First-principles data

InPtF6 in P-1, No. 2, at 300 kelvin; DFT-r2SCAN; median MFP of heat-carrying phonons 17 nm; v_median of heat-carrying phonons 2.6 km s⁻¹; median relaxation time τ of the heat carriers 6.6 ps
BiCa4AsO in I4mm, No. 107, at 600 kelvin; DFT-r2SCAN; median MFP of heat-carrying phonons 17 nm; v_median of heat-carrying phonons 2.4 km s⁻¹; median relaxation time τ of the heat carriers 6.3 ps
Na5AlP2O8F2 in P-3, No. 147, at 300 kelvin; DFT-r2SCAN; median MFP of heat-carrying phonons 8.3 nm; v_median of heat-carrying phonons 3.1 km s⁻¹; median relaxation time τ of the heat carriers 2.6 ps
pseudocubic Si3P4 in P-43m, at 300 K; DFT-r2SCAN; median MFP of heat-carrying phonons 120 nm; v_median of heat-carrying phonons 3.8 km s⁻¹; median relaxation time τ of the heat carriers 29 ps
BiAl2Sb in I-42d, No. 122, at 300 kelvin; r2SCAN+rVV10; median MFP of heat-carrying phonons 320 nm; v_median of heat-carrying phonons 2.0 km s⁻¹; median relaxation time τ of the heat carriers 150 ps
Ca2OTe in P4/nmm, No. 129, at 600 kelvin; DFT-r2SCAN; median MFP of heat-carrying phonons 6.0 nm; v_median of heat-carrying phonons 2.4 km s⁻¹; median relaxation time τ of the heat carriers 2.6 ps
BeZnTe2 in Pmc21, No. 26, at 300 kelvin; r2SCAN+rVV10; median MFP of heat-carrying phonons 170 nm; v_median of heat-carrying phonons 2.1 km s⁻¹; median relaxation time τ of the heat carriers 67 ps
Lu3Gd5O12 in I212121, No. 24, at 600 kelvin; DFT-r2SCAN; median MFP of heat-carrying phonons 61 nm; v_median of heat-carrying phonons 2.6 km s⁻¹; median relaxation time τ of the heat carriers 20 ps
Al2MgO4 spinel, at 300 kelvin; DFT-r2SCAN; median MFP of heat-carrying phonons 87 nm; v_median of heat-carrying phonons 5.8 km s⁻¹; median relaxation time τ of the heat carriers 13 ps
WMgYNaO6 in P21, No. 4, at 300 kelvin; DFT-r2SCAN; median MFP of heat-carrying phonons 50 nm; v_median of heat-carrying phonons 3.1 km s⁻¹; median relaxation time τ of the heat carriers 13 ps
Mg5SrP4 in P-3m1, No. 164, at 300 kelvin; DFT-r2SCAN; median MFP of heat-carrying phonons 12 nm; v_median of heat-carrying phonons 3.5 km s⁻¹; median relaxation time τ of the heat carriers 3.3 ps
Y2ScInS6 in R3, at 600 K; DFT-r2SCAN; median MFP of heat-carrying phonons 19 nm; v_median of heat-carrying phonons 2.4 km s⁻¹; median relaxation time τ of the heat carriers 6.3 ps